First-principles data

Q: What does r2SCAN+rVV10 give for 55Al2O3–45B2O3 glass (mol%) (remark: a learned potential made the glass)?
A: The density is 2.654 g/cm3, the Young's modulus is 103 GPa, the average coordination number of the cations is 3.96, the average nearest-neighbor bond length is 1.661 Å and the energy of formation is -2.89 eV per atom.

Q: What does r2SCAN with HSE06's shift give for Si17Te83 glass (remark: a learned potential made the glass; this method failed a lab check: Tauc gap, between like materials)?
A: The calculated band gap energy by the Tauc method is 0.721 eV.

Task: estimate the r2SCAN+rVV10 result for C60Si21N14H5 glass (3.025 g/cc) (remark: a learned potential made the glass).
Answer: Young's modulus 349 GPa, mean coordination number 3.57, average nearest-neighbor bond length 1.647 Å, energy of formation 0.163 eV per atom and pressure (p) 15 GPa

Q: What does r2SCAN+rVV10 give for amorphous Si45Ba29Al17B9 oxide (remark: a learned potential made the glass)?
A: The density is 3.553 g/cm3, the Young's modulus is 58.2 GPa, the average coordination number of the cations is 4.99, the average nearest-neighbor bond length is 2.158 Å and the energy of formation is -3.13 eV per atom.

Task: estimate the r2SCAN with HSE06's shift result for amorphous Ge15Se85 (remark: a learned potential made the glass; this method failed a lab check: Tauc gap, between like materials).
Answer: calculated band gap energy by the Tauc method 1.54 eV

Task: estimate the r2SCAN with HSE06's shift result for 62.5PbO–25Bi2O3–12.5TeO2 glass (mol%) (remark: a learned potential made the glass).
Answer: calculated band gap energy by the Tauc method 2.84 eV and refractive index at 633 nm 2.380

Q: What does r2SCAN give for amorphous Sb20Ag15As15Se50 (remark: a learned potential made the glass)?
A: The static k value is 20.6.

Task: estimate the r2SCAN+rVV10 result for 83SiO2–17K2O glass (mol%) (remark: a learned potential made the glass).
Answer: density 2.242 g/cm3, Young's modulus 39.8 GPa, average coordination number of the cations 4.72, average nearest-neighbor bond length 2.132 Å and energy of formation -2.84 eV per atom

Q: What does r2SCAN+rVV10 give for amorphous As27Sb20Si8Se45 (remark: a learned potential made the glass)?
A: The density is 4.635 g/cm3, the Young's modulus is 17.4 GPa, the mean coordination number is 2.67, the average nearest-neighbor bond length is 2.513 Å and the energy of formation is -0.132 eV per atom.

Q: What does r2SCAN give for 56.2SiO2–31.5MgO–12.4Al2O3 glass (mol%) (remark: a learned potential made the glass)?
A: The static k value is 6.73.

Q: What does r2SCAN give for Hf0.5Lu0.38Al0.12O0.7N0.7 glass (remark: a learned potential made the glass)?
A: The static k value is 20.5.

Task: estimate the r2SCAN with HSE06's shift result for Si0.62La0.17B0.16Y0.05O0.905N0.603 glass (remark: a learned potential made the glass).
Answer: refractive index at 633 nm 1.834

Q: What does r2SCAN with HSE06's shift give for Si0.58Y0.37Al0.05O0.822N0.646 glass (remark: a learned potential made the glass)?
A: The calculated band gap energy by the Tauc method is 4.57 eV and the refractive index at 633 nm is 1.960.

Q: What does r2SCAN give for As45Ge5Te30Se20 glass (remark: a learned potential made the glass)?
A: The static k value is 17.1.

Task: estimate the r2SCAN result for Hf0.71La0.29O0.851N0.669 glass (remark: a learned potential made the glass).
Answer: static k value 25.5

Q: What does a learned potential give for 30.2La2O3–56.1SiO2–13.7Al2O3 glass (mol%)?
A: The density is 4.311 g/cm3, the atomic number density ρ0 is 68.92 atoms/nm³ and the average coordination number of the cations is 5.394.

Task: estimate the r2SCAN+rVV10 result for C95B5 glass (3.159 g/cc) (remark: a learned potential made the glass).
Answer: Young's modulus 769 GPa, mean coordination number 3.84, average nearest-neighbor bond length 1.545 Å, energy of formation 0.562 eV per atom and pressure (p) 6.1 GPa

Q: What does r2SCAN with HSE06's shift give for Sb8Te64S28 glass (remark: a learned potential made the glass)?
A: The refractive index at 1550 nm is 4.120.

Q: What does r2SCAN give for glassy Zr50Si31Al19 (remark: a learned potential made the glass)?
A: The density is 5.213 g/cm3, the mean coordination number is 11.6, the average nearest-neighbor bond length is 2.971 Å and the energy of formation is -0.551 eV per atom.

Q: What does r2SCAN give for 37.9Al2O3–62.1MgO glass (mol%) (remark: a learned potential made the glass)?
A: The ΔEf is -2.999 eV per atom.

Q: What does r2SCAN+rVV10 give for Si0.63Ca0.37O1.048N0.388 glass (remark: a learned potential made the glass)?
A: The density is 2.859 g/cm3, the Young's modulus is 101 GPa, the average coordination number of the cations is 4.87, the average nearest-neighbor bond length is 2.041 Å and the energy of formation is -2.61 eV per atom.

Task: estimate the r2SCAN+rVV10 result for As20Ge14Se66 glass (remark: a learned potential made the glass).
Answer: density 4.209 g/cm3, Young's modulus 13.1 GPa, mean coordination number 2.50, average nearest-neighbor bond length 2.402 Å and energy of formation -0.103 eV per atom

Task: estimate the r2SCAN with HSE06's shift result for Sb45P15As10Te30 glass (remark: a learned potential made the glass).
Answer: refractive index at 1550 nm 5.604

Q: What does r2SCAN with HSE06's shift give for Ge50S27Te23 glass (remark: a learned potential made the glass; this method failed a lab check: Tauc gap, between like materials)?
A: The calculated band gap energy by the Tauc method is 0.593 eV.